LAK with a full core hole on r²SCAN geometries predicts that the O atom (of those within 4 Å) whose 1s level changes most at an O vacancy (charge 0) in amorphous gallium-zinc oxide (1:5 Ga:Zn) (remark: such values missed their lab check; a learned potential made the glass; some sites include a lasting rearrangement of the glass) has a ⟨E_onset⟩ of the O K edge (mean of 28 sites, σ_abs = 0.25 Mb, broadening 1 eV, aligned to exp. ZnO peak) of 531.80 eV, a photon energy at which the O K-edge absorption cross-section rises to 0.25 Mb (lowest of 28 sites, 1 eV broadening, calibrated on the experimental ZnO peak) of 530.94 eV, an O K-edge onset (σ = 0.25 Mb, 1 eV broadening, calibrated to expt. ZnO peak, max. of 28 sites) of 532.68 eV, a 1σ dispersion in the onset position of the oxygen K absorption edge over 28 sites of 0.40 eV, a ⟨E_onset⟩ of O K-edge XAS over the 8 sites bound to 1 Ga and 2 Zn (σ = 0.25 Mb, 1 eV smearing, energy scale set by the measured ZnO peak) of 531.79 eV and a ⟨E_onset⟩ of O K-edge XAS over the 6 sites bound to 1 Ga and 3 Zn (σ = 0.25 Mb, 1 eV smearing, energy scale set by the measured ZnO peak) of 532.18 eV.

r²SCAN with a full core hole predicts that an O atom (neighbours Zn at 2.19 Å (which has 6 O), In at 2.19 Å (6 O), In at 2.22 Å (6 O), In at 2.27 Å (6 O)) in amorphous phase of In-Ga-Zn-O with 5:1:6 cation stoichiometry (defect-free, melt-quenched sample 7, broadened by 1 eV, energy scale aligned to the experimental peak of ZnO) (remark: such values missed their lab check; a learned potential made the glass) has an O K-edge XANES onset energy at σ = 0.25 Mb of 531.46 eV, an O K-edge absorption centroid position in the 528–548 eV window of 538.04 eV, a photon energy of the 1st of 2 absorption maxima at the oxygen K edge of 533.1 eV and an O K-edge XAS peak position (peak 2 of 2) of 538.2 eV.

r²SCAN with half a core hole predicts that the mean spectrum of 8 random O atoms in amorphous indium-zinc oxide (5:1 In:Zn) (defect-free, melt-quenched sample 4, broadened by 1 eV, energy scale aligned to the experimental peak of ZnO) (remark: such values missed their lab check; a learned potential made the glass) has an O K-edge XANES onset energy at σ = 0.25 Mb of 531.22 eV, an O K-edge absorption centroid position in the 528–548 eV window of 538.25 eV, a photon energy of the 1st of 2 absorption maxima at the oxygen K edge of 533.4 eV and an O K-edge XAS peak position (peak 2 of 2) of 538.4 eV.

r²SCAN with a full core hole predicts that an O atom (neighbours Ga at 1.86 Å (which has 4 O), In at 2.08 Å (5 O), In at 2.17 Å (6 O)) in a-InGaZnO4 (cooling rate 3 K/ps) (defect-free, melt-quenched sample 8, broadened by 1 eV, energy scale aligned to the experimental peak of ZnO) (remark: such values missed their lab check; a learned potential made the glass) has an O K-edge XANES onset energy at σ = 0.25 Mb of 531.92 eV, an O K-edge absorption centroid position in the 528–548 eV window of 538.32 eV, a photon energy of the 1st of 2 absorption maxima at the oxygen K edge of 533.7 eV and an O K-edge XAS peak position (peak 2 of 2) of 537.2 eV.

LAK with a full core hole on r²SCAN geometries gives an O atom (neighbours Ga at 1.81 Å (which has 4 O), Ga at 1.85 Å (4 O), Zn at 1.98 Å (5 O)) in amorphous gallium-zinc oxide (1:1 Ga:Zn) (defect-free, melt-quenched sample 1, broadened by 1 eV, energy scale aligned to the experimental peak of ZnO) (remark: such values missed their lab check; a learned potential made the glass) an O K-edge XANES onset energy at σ = 0.25 Mb of 532.45 eV, an O K-edge absorption centroid position in the 528–548 eV window of 538.68 eV, a photon energy of the 1st of 2 absorption maxima at the oxygen K edge of 536.7 eV and an O K-edge XAS peak position (peak 2 of 2) of 540.5 eV.

LAK with a full core hole on r²SCAN geometries gives an O atom (neighbours Zn at 1.92 Å (which has 4 O), Zn at 1.98 Å (4 O), Zn at 2.01 Å (4 O), In at 2.25 Å (5 O)) in amorphous indium-zinc oxide (1:5 In:Zn) (defect-free, melt-quenched sample 1, broadened by 1 eV, energy scale aligned to the experimental peak of ZnO) (remark: such values missed their lab check; a learned potential made the glass) an O K-edge XANES onset energy at σ = 0.25 Mb of 531.68 eV, an O K-edge absorption centroid position in the 528–548 eV window of 538.33 eV, a photon energy of the 1st of 2 absorption maxima at the oxygen K edge of 534.9 eV and an O K-edge XAS peak position (peak 2 of 2) of 537.0 eV.

r²SCAN with a full core hole predicts that an O atom (neighbours In at 2.16 Å (which has 6 O), In at 2.17 Å (6 O), In at 2.19 Å (5 O), In at 2.20 Å (5 O); 2.98 Å from the defect) at an O vacancy (charge +2; the missing O was bonded to 2 In and 2 Zn; nearest metals In at 2.3 Å, In at 2.6 Å, Zn at 2.7 Å, Zn at 3.0 Å and Zn at 3.1 Å) in amorphous In-Ga-Zn oxide (In:Ga:Zn = 2:1:3) (1 eV broadening, energy scale calibrated to ZnO's measured peak) (remark: such values missed their lab check; a learned potential made the glass) has an O K-edge XANES onset energy at σ = 0.25 Mb of 531.60 eV, an O K-edge absorption centroid position in the 528–548 eV window of 538.12 eV, a photon energy of the 1st of 3 absorption maxima at the oxygen K edge of 533.0 eV, an O K-edge XAS peak position (peak 2 of 3) of 538.1 eV and an energy of the 3rd of 3 absorption maxima at the oxygen K edge of 540.4 eV.

r²SCAN with a full core hole gives an O atom (neighbours Ga at 1.90 Å (which has 5 O), Zn at 2.05 Å (4 O), Zn at 2.06 Å (4 O), In at 2.16 Å (7 O)) in amorphous phase of In-Ga-Zn-O with 4:1:1 cation stoichiometry (defect-free, melt-quenched sample 6, broadened by 1 eV, energy scale aligned to the experimental peak of ZnO) (remark: such values missed their lab check; a learned potential made the glass) an O K-edge XANES onset energy at σ = 0.25 Mb of 532.06 eV, an O K-edge absorption centroid position in the 528–548 eV window of 538.67 eV, a photon energy of the 1st of 5 absorption maxima at the oxygen K edge of 533.6 eV, an O K-edge XAS peak position (peak 2 of 5) of 536.0 eV, an energy of the 3rd of 5 absorption maxima at the oxygen K edge of 539.3 eV and an O K-edge XAS peak position (4th of 5 peaks) of 541.6 eV.

LAK with a full core hole on r²SCAN geometries gives an O atom (neighbours Ga at 2.03 Å (which has 5 O), In at 2.11 Å (6 O), In at 2.16 Å (6 O)) in amorphous In-Ga-Zn oxide (In:Ga:Zn = 10:1:1) (defect-free, quenched sample 6, rearranged to a lower form, 1 eV broadening, energy scale calibrated to ZnO's measured peak) (remark: such values missed their lab check; a learned potential made the glass) an O K-edge XANES onset energy at σ = 0.25 Mb of 531.27 eV, an O K-edge absorption centroid position in the 528–548 eV window of 538.38 eV, a photon energy of the 1st of 5 absorption maxima at the oxygen K edge of 533.3 eV, an O K-edge XAS peak position (peak 2 of 5) of 536.5 eV, an energy of the 3rd of 5 absorption maxima at the oxygen K edge of 539.9 eV and an O K-edge XAS peak position (4th of 5 peaks) of 542.1 eV.

r²SCAN with a full core hole predicts that an O atom (neighbours Ga at 2.01 Å (which has 5 O), In at 2.12 Å (5 O), In at 2.16 Å (5 O), In at 2.32 Å (5 O); 2.4 Å from the defect) at an O vacancy (charge +2; the missing O was bonded to 1 In and 2 Ga; nearest metals Ga at 1.9 Å, Ga at 2.1 Å, In at 2.4 Å, In at 3.4 Å and In at 3.6 Å) in amorphous indium-gallium oxide (1:1 In:Ga) (1 eV smearing, energy calibration from the experimental ZnO peak position) (remark: such values missed their lab check; a learned potential made the glass) has an O K-edge XANES onset energy at σ = 0.25 Mb of 532.06 eV, an O K-edge absorption centroid position in the 528–548 eV window of 538.33 eV, a photon energy of the 1st of 3 absorption maxima at the oxygen K edge of 533.5 eV, an O K-edge XAS peak position (peak 2 of 3) of 538.0 eV and an energy of the 3rd of 3 absorption maxima at the oxygen K edge of 545.1 eV.

r²SCAN with half a core hole gives an O atom (of a hydroxyl; neighbours Ga at 1.93 Å (which has 4 O), Ga at 1.98 Å (5 O); H at 1.003 Å; 1.0 Å from the defect) at interstitial H (charge +1; as a hydroxyl; nearest metals Ga at 2.3 Å, Ga at 2.4 Å, Ga at 2.7 Å, Ga at 3.0 Å and Ga at 3.0 Å) in amorphous In-Ga-Zn oxide (In:Ga:Zn = 1:4:1) (1 eV broadening, energy scale calibrated to ZnO's measured peak) (remark: such values missed their lab check; a learned potential made the glass) an O K-edge XANES onset energy at σ = 0.25 Mb of 534.14 eV, an O K-edge absorption centroid position in the 528–548 eV window of 540.29 eV, a photon energy of the 1st of 2 absorption maxima at the oxygen K edge of 535.7 eV and an O K-edge XAS peak position (peak 2 of 2) of 541.3 eV.

r²SCAN with a full core hole gives an O atom (neighbours Ga at 1.94 Å (which has 5 O), Ga at 2.08 Å (6 O), In at 2.14 Å (6 O), In at 2.29 Å (6 O)) in amorphous phase of In-Ga-Zn-O with 3:2:1 cation stoichiometry (defect-free, melt-quenched sample 5, broadened by 1 eV, energy scale aligned to the experimental peak of ZnO) (remark: such values missed their lab check; a learned potential made the glass) an O K-edge XANES onset energy at σ = 0.25 Mb of 532.55 eV, an O K-edge absorption centroid position in the 528–548 eV window of 538.53 eV, a photon energy of the 1st of 3 absorption maxima at the oxygen K edge of 534.6 eV, an O K-edge XAS peak position (peak 2 of 3) of 537.5 eV and an energy of the 3rd of 3 absorption maxima at the oxygen K edge of 538.9 eV.

r²SCAN with half a core hole predicts that an O atom (neighbours Ga at 1.93 Å (which has 4 O), Ga at 2.01 Å (4 O), Zn at 2.10 Å (4 O), Zn at 2.12 Å (4 O); 2.54 Å from the defect) at an O vacancy (charge +2; the missing O was bonded to 2 Ga and 1 Zn; nearest metals Ga at 2.0 Å, Ga at 2.4 Å, Zn at 2.9 Å, Ga at 3.0 Å and Zn at 3.7 Å) in amorphous Ga-Zn oxide (Ga:Zn = 2:1) (1 eV broadening, energy scale calibrated to ZnO's measured peak) (remark: such values missed their lab check; a learned potential made the glass; includes a lasting rearrangement of the glass) has an O K-edge XANES onset energy at σ = 0.25 Mb of 532.76 eV, an O K-edge absorption centroid position in the 528–548 eV window of 538.62 eV, a photon energy of the 1st of 3 absorption maxima at the oxygen K edge of 534.4 eV, an O K-edge XAS peak position (peak 2 of 3) of 537.0 eV and an energy of the 3rd of 3 absorption maxima at the oxygen K edge of 543.2 eV.

r²SCAN with a full core hole gives an O atom (neighbours In at 2.07 Å (which has 6 O), In at 2.14 Å (5 O), In at 2.23 Å (6 O), In at 2.33 Å (6 O)) in amorphous indium-zinc oxide (2:1 In:Zn) (defect-free, melt-quenched sample 6, broadened by 1 eV, energy scale aligned to the experimental peak of ZnO) (remark: such values missed their lab check; a learned potential made the glass) an O K-edge XANES onset energy at σ = 0.25 Mb of 531.64 eV, an O K-edge absorption centroid position in the 528–548 eV window of 538.39 eV, a photon energy of the 1st of 2 absorption maxima at the oxygen K edge of 533.4 eV and an O K-edge XAS peak position (peak 2 of 2) of 539.0 eV.

r²SCAN with half a core hole predicts that an O atom (neighbours Ga at 1.90 Å (which has 4 O), Ga at 1.98 Å (4 O), Ga at 2.01 Å (4 O); 1.87 Å from the defect) at an O vacancy (charge +2; the missing O was bonded to 3 Ga; nearest metals Ga at 1.8 Å, Ga at 1.9 Å, Ga at 3.3 Å, Ga at 3.5 Å and Ga at 3.6 Å) in amorphous indium-gallium oxide (1:5 In:Ga) (1 eV smearing, energy calibration from the experimental ZnO peak position) (remark: such values missed their lab check; a learned potential made the glass; includes a lasting rearrangement of the glass) has an O K-edge XANES onset energy at σ = 0.25 Mb of 532.42 eV, an O K-edge absorption centroid position in the 528–548 eV window of 538.92 eV, a photon energy of the 1st of 4 absorption maxima at the oxygen K edge of 533.8 eV, an O K-edge XAS peak position (peak 2 of 4) of 537.0 eV, an energy of the 3rd of 4 absorption maxima at the oxygen K edge of 539.3 eV and an O K-edge XAS peak position (4th of 4 peaks) of 541.7 eV.

r²SCAN with half a core hole gives an O atom (of a hydroxyl; neighbours Zn at 2.04 Å (which has 4 O), Zn at 2.05 Å (4 O), Zn at 2.12 Å (4 O); H at 0.979 Å; 0.98 Å from the defect) at interstitial H (charge +1; as a hydroxyl; nearest metals Zn at 2.3 Å, Zn at 2.4 Å, Ga at 2.5 Å, Zn at 2.5 Å and Zn at 2.5 Å) in amorphous gallium-zinc oxide (1:2 Ga:Zn) (1 eV smearing, energy calibration from the experimental ZnO peak position) (remark: such values missed their lab check; a learned potential made the glass) an O K-edge XANES onset energy at σ = 0.25 Mb of 533.72 eV, an O K-edge absorption centroid position in the 528–548 eV window of 540.06 eV and an O K-edge absorption peak energy (single peak) of 539.4 eV.